Calculations on gaseous [(LiH)2]⁺ (doublet, cation of: lithium hydride dimer) with ωB97X-D3(BJ) yield a Hirshfeld charge on each Li atom of 0.66 e, a least positive Hirshfeld charge on one H atom of -0.17 e, a most positive Hirshfeld charge on one H atom of -0.16 e, a Hirshfeld spin population on each Li atom of 0.14, a lowest Hirshfeld spin population on one H atom of 0.36 and a highest Hirshfeld spin population on one H atom of 0.37.
Calculations on gaseous [LiBr]2 (name: lithium bromide dimer) with ωB97X-D3(BJ) yield a Hirshfeld charge on each Li atom of 0.40 e and a Hirshfeld charge on each Br atom of -0.40 e.